First-principles data

- FeSb4 (C2/m, no. 12), temperature: 300: PBEsol 4ph share of the total scattering rate of heat-carrying phonons in a PBEsol phonon BTE calculation at room temperature 4.8 %, Λ50 (PBEsol phonon BTE, 300 K) 95.2 nm